Simulation summary

Q: What does rev-vdW-DF2 give for an ordered monolayer of the thiol C4H10S (R-SH → RS* + ½ H2, R = butyl) on bare Nb(110) substrate (surface density 4.34 molecules per nm², 1 in each cell)?
A: The no. of gauche bonds in tails is 0 per cell, the avg. no. of bonds to substrate is 4 per molecule and the avg. bond length, adsorbate S to substrate Nb is 2.59 Å.

Task: estimate the rev-vdW-DF2 result for an ordered monolayer of the thiol C8H18S (R-SH → RS* + ½ H2, R = octyl) on bare Cu(110) substrate (surface density 3.72 molecules per nm², 1 in each cell) (remark: without the metal adatoms that real thiolates bind).
Answer: no. of gauche bonds in tails 0 per cell, avg. no. of bonds to substrate 2 per molecule and avg. bond length, adsorbate S to substrate Cu 2.24 Å

Q: What does rev-vdW-DF2 give for an ordered monolayer of the phosphonic acid C4H11O3P (R-PO(OH)2 → RPO3H* + ½ H2, R = butyl) on bare Pd(111) substrate (surface density 4.36 molecules per nm², 2 in each cell) (remark: r2SCAN+rVV10's magnetism here may be an artefact)?
A: The no. of gauche bonds in tails is 0 per cell, the avg. no. of bonds to substrate is 2 per molecule and the avg. bond length, adsorbate O to substrate Pd is 2.15 Å.

Q: What does rev-vdW-DF2 give for an ordered monolayer of the phosphonic acid C10H6F17O3P (R-PO(OH)2 → RPO3* + H2, R = 1H,1H,2H,2H-perfluorodecyl) on clean NiAl(110) (surface density 2.47 molecules per nm², 2 in each cell)?
A: The no. of gauche bonds in tails is 0 per cell, the avg. no. of bonds to substrate is 4 per molecule, the avg. bond length, adsorbate O to substrate Al is 1.90 Å and the avg. bond length, adsorbate O to substrate Ni is 2.16 Å.

Task: estimate the rev-vdW-DF2 result for an ordered monolayer of the amine C18H39N (R-NH2 → RNH2*, R = octadecyl) on bare Pt(111) substrate (surface density 5 molecules per nm², 1 in each cell).
Answer: no. of gauche bonds in tails 0 per cell, avg. no. of bonds to substrate 1 per molecule and adsorbate nitrogen to surface platinum bond length 2.17 Å